Computed values

At the r²SCAN molecular dynamics level, a recoiling Si atom in SiC (P63mc) (4H polytype, on one of the polytype's inequivalent sites, bonded to 4 C, 192-atom cell at 0 K) (remark: not checked against measurements) shows an average displacement threshold energy for creating any lasting defect, over 6 random directions of 49.8 eV, a lowest threshold displacement energy for any lasting damage, of 12 directions tried of 19.7 eV, a mean threshold displacement energy for a Frenkel pair, not necessarily of the struck atom, over 6 random directions of 51.1 eV and a minimum threshold displacement energy, TDE, to create a Frenkel pair (struck atom or another) over 12 recoil directions of 19.7 eV.